DFT results

* near-interface N dangling bond with mixed back bonds (two Si, one Ga) for Si₃N₄ on polar-oriented GaN, a-Si₃N₄/GaN(0001) Ga-face, interface 1, 1.3 Å into the a-Si₃N₄: TASK (remark: one site in one model; shallow levels aren't counted; the carrier is trapped on other atoms nearby) equilibrium charge state with EF = E_VBM of GaN 1 e, most stable defect charge when the Fermi energy is at the bottom of the GaN conduction band -1 e